Simulation summary

compound	space group	system	functional	film refractive index at 365 nm	k (film, λ = 365 nm)
Hf3Co2In3	P-62m	gap: HSE06, wavelength: 365, period: 100, width: 30, height: 150	PBEsol, with independent particles	2.68	3.01
La3Ni2Ge2	Pbcm	gap: HSE06, wavelength: 365, period: 100, width: 30, height: 150	PBEsol, with independent particles	2.33	2.75
hexagonal dinickel silicide	-	gap: HSE06, wavelength: 365, period: 100, width: 30, height: 150	PBEsol, with independent particles	2.60	1.76
Sr2Pd4Sn3	P-62m	gap: HSE06, wavelength: 365, period: 100, width: 30, height: 150	r2SCAN, with independent particles	1.83	1.89
NbMoTe4	P-6m2	gap: HSE06, wavelength: 365, period: 100, width: 30, height: 250	r2SCAN, with independent particles	3.76	2.01
rhombohedral BiFeO3	R3c	gap: own, wavelength: 365, period: 100, width: 30, height: 150	r2SCAN+U, with independent particles	3.09	0.72
FeRh5Ga4	R-3m	gap: HSE06, wavelength: 365, period: 100, width: 30, height: 150	r2SCAN, with independent particles	2.57	2.77
ordered Mg0.75Zn0.25Te	P-43m	gap: G0W0, wavelength: 365, period: 100, width: 30, height: 150	r2SCAN+rVV10 with the gap of G0W0@r2SCAN, with independent particles	2.68	0.02
V3Si2O8	P21/c	gap: HSE06, wavelength: 365, period: 100, width: 30, height: 150	r2SCAN+U+rVV10 with the gap of HSE06, with independent particles	1.87	0.11
Ag2HgSnTe4	I-4	gap: own, wavelength: 365, period: 100, width: 30, height: 150	r2SCAN, with independent particles	2.88	1.43
Mg2Hg	Pnma	gap: HSE06, wavelength: 365, period: 100, width: 30, height: 150	PBEsol, with independent particles	0.60	3.38
face-centered tetragonal indium	-	gap: HSE06, wavelength: 365, period: 100, width: 30, height: 150	PBEsol, with independent particles	0.41	3.78
antiperovskite Er3TlC	-	gap: HSE06, wavelength: 365, period: 100, width: 30, height: 150	PBEsol, with independent particles	2.52	2.68
Sc2GeO5	C2/c	gap: HSE06, wavelength: 365, pitch: 164, height: 372	r2SCAN with the gap of HSE06, with independent particles	1.93	0.00
half-Heusler MgPdSb	F-43m	gap: HSE06, wavelength: 365, period: 100, width: 30, height: 200	r2SCAN, with independent particles	3.52	2.09
niobium ditelluride	P63mc	gap: HSE06, wavelength: 365, period: 100, width: 30, height: 150	r2SCAN, with independent particles	3.93	1.86
VMo2O6	Pmn21	gap: HSE06, wavelength: 365, period: 100, width: 30, height: 150	r2SCAN+U, with independent particles	2.52	0.49
Cr3Rh7	Amm2	gap: HSE06, wavelength: 365, period: 100, width: 30, height: 150	r2SCAN, with independent particles	2.31	4.14
Ag3NbTe4	P-43m	gap: own, wavelength: 365, period: 100, width: 30, height: 150	r2SCAN+rVV10, with independent particles	2.93	1.38
Ta6Fe16Si7	Fm-3m	gap: HSE06, wavelength: 365, period: 100, width: 30, height: 150	PBEsol, with independent particles	2.33	3.29
Y5N4	P-3m1	gap: HSE06, wavelength: 365, period: 100, width: 30, height: 150	r2SCAN, with independent particles	2.66	1.00
Y8TiN6	R-3	gap: HSE06, wavelength: 365, period: 100, width: 30, height: 150	PBEsol, with independent particles	2.32	1.04
WC-type hafnium monosulfide	-	gap: HSE06, wavelength: 365, period: 100, width: 30, height: 150	PBEsol, with independent particles	2.75	2.34
V2NH	R-3m	gap: HSE06, wavelength: 365, period: 100, width: 30, height: 150	PBEsol, with independent particles	2.27	3.83
AgZn3V4O12	R-3	gap: own, wavelength: 365, period: 100, width: 30, height: 150	r2SCAN+U, with independent particles	2.54	1.26
La3SiN4F	Pnma	gap: G0W0, wavelength: 365, pitch: 164, height: 292	r2SCAN with the gap of G0W0@r2SCAN, with independent particles	2.71	0.00
Co3Pd4	C2/m	gap: HSE06, wavelength: 365, period: 100, width: 30, height: 150	PBEsol, with independent particles	1.60	3.17
Y4BS3	Cmmm	gap: HSE06, wavelength: 365, period: 100, width: 30, height: 150	PBEsol, with independent particles	2.28	1.03
YSc2O4	Pm	gap: HSE06, wavelength: 365, period: 100, width: 30, height: 150	r2SCAN, with independent particles	1.87	0.29
Ba4NdIr3O12	C2/m	gap: own, wavelength: 365, period: 100, width: 30, height: 150	r2SCAN with the gap of VASP's r2SCAN, with independent particles	2.22	0.32
Sc3Mo4	I4/mmm	gap: HSE06, wavelength: 365, period: 100, width: 30, height: 150	PBEsol, with independent particles	3.00	3.39
NaCa2OsO6	P21	gap: HSE06, wavelength: 365, period: 100, width: 30, height: 150	r2SCAN, with independent particles	1.83	1.77